process Sb(OH)2(OSb(OH)2) + H2O → Sb(OH)3 + Sb(OH)3 under aqueous conditions, undissociated molecules at 1 mol/L in pure water, no explicit solvent by ωB97M-V/C-PCM//B3LYP-D4 (remark: checked against only a few measurements) → Gibbs free energy of reaction at 25 °C 4.5 kJ/mol
aqueous reaction H2O + [Si(OH)(BH3)(SiH3)2]⁻ → [Si(OH)2(BH3)(SiH3)]⁻ + SiH4, undissociated molecules at 1 mol/L in pure water, no explicit solvent by ωB97M-V/C-PCM//B3LYP-D4 (remark: checked against only a few measurements) → Gibbs free energy of reaction at 25 °C -104.9 kJ/mol
the aqueous reaction SiF2(NHSiH3)2 + H2O → SiH3(NH2) + SiF2(OH)(NHSiH3), undissociated molecules at 1 mol/L in pure water, no explicit solvent by ωB97M-V/SMD//B3LYP-D4 (remark: checked against only a few measurements) → Gibbs free energy of reaction at 25 °C -32.8 kJ/mol, reaction electronic energy -14.2 kJ/mol
reaction of CH3C(O)OOH with SiF3(GeH3) in water to give CH3COOH and SiF3(OGeH3), undissociated molecules at 1 mol/L in pure water, no explicit solvent by PBE0-D3(BJ)/SMD//B3LYP-D4 (remark: checked against only a few measurements) → Gibbs free energy of reaction at 25 °C -450.4 kJ/mol
the aqueous reaction H2O2 + Si(OH)3(SiH3) → H2O + Si(OH)3(OSiH3), undissociated molecules at 1 mol/L in pure water, no explicit solvent by DLPNO-CCSD(T)/CBS//B3LYP-D4 plus ωB97M-V/SMD solvation (remark: checked against only a few measurements) → Gibbs free energy of reaction at 25 °C -557.8 kJ/mol
reaction of SiHF(SiH3)2 with H2O2 in water to give H2O and SiF(OH)(SiH3)2, undissociated molecules at 1 mol/L in pure water, no explicit solvent by LC-ωPBE-D3(BJ)/SMD//B3LYP-D4 (remark: checked against only a few measurements) → Gibbs free energy of reaction at 25 °C -432.9 kJ/mol
aqueous reaction H2O + Si(OH)3(OSi(OH)2(NHSiH3)) → SiH3(NH2) + Si(OH)3(OSi(OH)3), undissociated molecules at 1 mol/L in pure water, no explicit solvent by LC-ωPBE-D3(BJ)/SMD//B3LYP-D4 (remark: checked against only a few measurements) → Gibbs free energy of reaction at 25 °C -27.0 kJ/mol
the aqueous reaction H2O2 + GeF3(SiH3) → H2O + GeF3(OSiH3), undissociated molecules at 1 mol/L in pure water, no explicit solvent by ωB97M-V/SMD//B3LYP-D4 (remark: checked against only a few measurements) → Gibbs free energy of reaction at 25 °C -400.3 kJ/mol, reaction electronic energy -414.6 kJ/mol
reaction of H2O with SiF(OH)(OSiH3)2 in water to give SiH3(OH) and SiF(OH)2(OSiH3), undissociated molecules at 1 mol/L in pure water, no explicit solvent by ωB97M-V/C-PCM//B3LYP-D4 (remark: checked against only a few measurements) → Gibbs free energy of reaction at 25 °C 4.3 kJ/mol
solution-phase reaction H2SO4 + Si(OH)(OSiH3)3 → Si(OH)(OSiH3)2(OS(O)2(OH)) + SiH3(OH) (solvent: water), undissociated molecules at 1 mol/L in pure water, no explicit solvent by ωB97M-V/SMD//B3LYP-D4 (remark: checked against only a few measurements) → Gibbs free energy of reaction at 25 °C 21.8 kJ/mol, reaction electronic energy 14.3 kJ/mol
aqueous reaction H2O2 + H16GeSi9 (SMILES [SiH2]1[SiH]2[SiH2][SiH]3[SiH2][SiH]1[SiH2][SiH]([SiH2]2)[GeH2]3) → H2O + H16GeOSi9 (SMILES [O]1[GeH2][SiH]2[SiH2][SiH]3[SiH2][SiH]1[SiH2][SiH]([SiH2]3)[SiH2]2), undissociated molecules at 1 mol/L in pure water, no explicit solvent by ωB97M-V/SMD//B3LYP-D4 (remark: checked against only a few measurements) → Gibbs free energy of reaction at 25 °C -392.1 kJ/mol, reaction electronic energy -405.0 kJ/mol
reaction of HF with Ge(OH)3(OGeF3) in water to give GeF4 and Ge(OH)4, undissociated molecules at 1 mol/L in pure water, no explicit solvent by ωB97M-V/SMD//B3LYP-D4 (remark: checked against only a few measurements; the continuum hydrates HF too weakly) → Gibbs free energy of reaction at 25 °C -7.0 kJ/mol, reaction electronic energy 3.6 kJ/mol
reaction of Si(OH)3(CH3) with H2O2 in water to give Si(OH)3(OCH3) and H2O, undissociated molecules at 1 mol/L in pure water, no explicit solvent by LC-ωPBE-D3(BJ)/SMD//B3LYP-D4 (remark: checked against only a few measurements) → Gibbs free energy of reaction at 25 °C -325.4 kJ/mol
solution-phase reaction H3PO4 + SiH(SiH3)3 → P(O)(OH)2(OSiH(SiH3)2) + SiH4 (solvent: water), undissociated molecules at 1 mol/L in pure water, no explicit solvent by LC-ωPBE-D3(BJ)/SMD//B3LYP-D4 (remark: checked against only a few measurements) → Gibbs free energy of reaction at 25 °C -47.7 kJ/mol
reaction of H2O2 with SiH(SiH3)2(OSiH3) in water to give H2O and Si(OH)(SiH3)2(OSiH3), undissociated molecules at 1 mol/L in pure water, no explicit solvent by r²SCAN-D4/SMD//B3LYP-D4 (remark: checked against only a few measurements) → Gibbs free energy of reaction at 25 °C -426.7 kJ/mol
the aqueous reaction HCl + In(OH)2(OGa(OH)2(H2O))(H2O) → Ga(OH)3(H2O) + InCl(OH)2(H2O), undissociated molecules at 1 mol/L in pure water, no explicit solvent by ωB97M-V/SMD//B3LYP-D4 (remark: checked against only a few measurements) → Gibbs free energy of reaction at 25 °C -56.2 kJ/mol, reaction electronic energy -33.6 kJ/mol
aqueous reaction H2O2 + H10OSi5 (SMILES O[SiH]1[SiH2][SiH2][SiH2][SiH2]1) → H2O + H10O2Si5 (SMILES O[SiH]1O[SiH2][SiH2][SiH2][SiH2]1), undissociated molecules at 1 mol/L in pure water, no explicit solvent by PBE0-D3(BJ)/SMD//B3LYP-D4 (remark: checked against only a few measurements) → Gibbs free energy of reaction at 25 °C -497.8 kJ/mol
aqueous reaction HF + H10N6Si4 (SMILES N1[SiH]2N[SiH]3N[SiH]1N[SiH](N2)N3) → H11FN6Si4 (SMILES N[SiH]1N[SiH]2N[SiH](F)N[SiH](N1)N2), undissociated molecules at 1 mol/L in pure water, no explicit solvent by ωB97M-V/C-PCM//B3LYP-D4 (remark: checked against only a few measurements) → Gibbs free energy of reaction at 25 °C -137.7 kJ/mol
formation of HfCl(OH)3 and Y(OH)3(H2O) from HCl and Y(OH)2(OHf(OH)3)(H2O) in aqueous solution, undissociated molecules at 1 mol/L in pure water, no explicit solvent by r²SCAN-D4/SMD//B3LYP-D4 (remark: checked against only a few measurements) → Gibbs free energy of reaction at 25 °C -28.4 kJ/mol
the aqueous reaction HF + GeCl3(OGeH3) → GeFCl3 + GeH3(OH), undissociated molecules at 1 mol/L in pure water, no explicit solvent by ωB97M-V/C-PCM//B3LYP-D4 (remark: checked against only a few measurements) → Gibbs free energy of reaction at 25 °C -0.8 kJ/mol
reaction of HF with SiH2F(GeH3) in water to give SiH2F2 and GeH4, undissociated molecules at 1 mol/L in pure water, no explicit solvent by ωB97M-V/SMD//B3LYP-D4 (remark: checked against only a few measurements; the continuum hydrates HF too weakly) → Gibbs free energy of reaction at 25 °C -130.8 kJ/mol, reaction electronic energy -124.5 kJ/mol
formation of In(OH)3(H2O) and ZnCl(OH)(H2O)2 from HCl and Zn(OH)(OIn(OH)2(H2O))(H2O)2 in aqueous solution, undissociated molecules at 1 mol/L in pure water, no explicit solvent by DLPNO-CCSD(T)/CBS//B3LYP-D4 plus ωB97M-V/SMD solvation (remark: checked against only a few measurements) → Gibbs free energy of reaction at 25 °C -48.4 kJ/mol
the aqueous reaction Si(OH)3(NH2) + H2O → NH3 + Si(OH)4, undissociated molecules at 1 mol/L in pure water, no explicit solvent by LC-ωPBE-D3(BJ)/SMD//B3LYP-D4 (remark: checked against only a few measurements) → Gibbs free energy of reaction at 25 °C -41.1 kJ/mol
reaction of HF with SiF2(OH)(OSiH3) in water to give SiH3(OH) and SiF3(OH), undissociated molecules at 1 mol/L in pure water, no explicit solvent by ωB97M-V/C-PCM//B3LYP-D4 (remark: checked against only a few measurements) → Gibbs free energy of reaction at 25 °C -15.3 kJ/mol